First-principles data

Crystal  System  Method  Remark  Result
hydrogen-covered Si(001) with a (2×1) reconstruction  reaction SiH3CH3(g) + H* → SiH2CH3* + H2(g) (exchange with a surface group; the two bonds swap partners) at a surface Ge atom next to Si, 2.36 nm² supercell  HSE06-D3(BJ)//r2SCAN+rVV10 with a CCSD(T) cluster correction  not checked against measurements  reaction barrier with respect to the adsorbed initial state 2.40 eV; relative energy of the TS (separated reactants = 0) 2.08 eV; overall Ea (max. rise from any state to a later state, incl. desorption) 2.40 eV
germanium (100) surface, 2×1 dimer reconstruction, with one hydrogen atom on each dimer atom  reaction Ge-H* + SiH3Cl → Ge-SiH3* + HCl, 1.28 nm² supercell  rev-vdW-DF2//r2SCAN+rVV10  r2SCAN+rVV10 missed its lab check on barriers  reaction barrier from the adsorbed state 1.55 eV; ETS − E(separated reactants) 1.30 eV
α-cristobalite SiO2(101) with 4.9 single silanols per nm²  etch step (*O)3Si(CH3) + O(g) → (*O)3Si(CH2•) + OH(g) (O• taking H), 1.63 nm² cell  RPBE//r2SCAN+rVV10  r2SCAN+rVV10 missed its lab check on barriers; semilocal DFT tends to lower or remove radicals' barriers  energy barrier from the adsorbed state 0.07 eV; transition-state energy vs. reactants at infinite separation -0.02 eV
(2×1) Si(100) with H on every dimer atom, one each  etch step (*Si)2(*SiH)Si(OH) + H2O(g) → (*Si)2Si(OH)2 + *SiH2 (H2O breaking the Si-Si dimer bond), 1.18 nm² surface cell  rev-vdW-DF2//r2SCAN+rVV10  r2SCAN+rVV10 missed its lab check on barriers  energy barrier from the adsorbed state 1.29 eV; transition-state energy vs. reactants at infinite separation 0.88 eV; Ea,rev 1.88 eV
amorphous Ta2O5 with 4.7 OH per nm²  reaction O-H* + MoCl5 → O-MoCl4* + HCl at a full inhibitor layer of bis(dimethylamino)dimethylsilane (bound by SiMe2(NMe2)2 + H* → SiC4H12N* + C2H7N; 3.1 per nm²), less one molecule per cell,, 1.27 nm² cell  optB88-vdW//r2SCAN+rVV10  not checked against measurements; an unconfirmed saddle; one patch of a glass that a learned potential made; other bonds change too; the adsorbed precursor is ionized, so this holds only at about one per cell; the slab has a lower form  reaction barrier from the adsorbed state 0.30 eV
β-Si3N4(0001) with 6.0 NH2 and 6.0 NH per nm²  reaction N-H* + SiMe2(NMe2)2 → N-SiMe(NMe2)2* + CH4 (first ligand exchange), 1.50 nm² cell  RPBE//r2SCAN+rVV10  r2SCAN+rVV10 missed its lab check on barriers  energy barrier measured from the adsorbed state 3.40 eV; saddle-point energy relative to the separated reactants 3.72 eV; backward barrier from the adsorbed products 3.51 eV; effective energy barrier including the desorption step (largest climb from any state to any later state) 3.72 eV
hydroxylated α-Al2O3(0001) with 15.3 bridging OH/nm²  reaction (O)2Al(OiPr)* + H2O → (O)2Al(OH)* + iPrOH (co-reactant's ligand exchange; following O-H* + AlMe2(OiPr) → O-AlMe(OiPr)* + CH4 and then O-H* + O-AlMe(OiPr)* → (O)2Al(OiPr)* + CH4; the grafted Al is bonded to one Al, two O and one OH of the surface), 1.37 nm² surface cell  ωB97M-V//r2SCAN+rVV10  r2SCAN+rVV10 missed its lab check on barriers  energy barrier measured from the adsorbed state 0.69 eV; saddle-point energy relative to the separated reactants -0.05 eV; backward barrier from the adsorbed products 0.51 eV; effective energy barrier including the desorption step (largest climb from any state to any later state) 0.93 eV
otherwise hydrogen-covered 4H-SiC(0001)  reaction SiH2(g) → SiH2* (addition to dangling bonds; the Si atom bridges the two sites) at two neighbouring top atoms (bare Si and bare Si), 0.98 nm² surface cell  r2SCAN+rVV10  this method missed its lab check on barriers; a spin crossing wasn't calculated; no saddle was found  Ea from the start of the path 0.00 eV
bare Cu(111) slab  reaction [CH2O3S]H* + RuO4 → [CH2O3S]ORuO2(OH)* at a full inhibitor layer of methanesulfonic acid (bound by MeSO3H → CH3SO3* + ½ H2; 5.4 per nm²), 1.48 nm² supercell  r2SCAN+rVV10  not checked against measurements; an unconfirmed saddle; the adsorbed precursor is ionized, so this holds only at about one per cell; the reference layer relaxed to a lower form  reaction barrier from the adsorbed state 1.50 eV
hydroxylated monoclinic HfO2(-111), with 2.3 terminal OH and 2.3 bridging OH per nm²  reaction O-H* + Si(nPr)(OMe)3 → O-Si(nPr)(OMe)2* + MeOH (first ligand exchange), 1.31 nm² cell  ωB97M-V//r2SCAN+rVV10  r2SCAN+rVV10 missed its lab check on barriers; a lower path may exist  energy barrier measured from the adsorbed state 0.81 eV; saddle-point energy relative to the separated reactants -1.52 eV; backward barrier from the adsorbed products 1.49 eV; effective energy barrier including the desorption step (largest climb from any state to any later state) 1.22 eV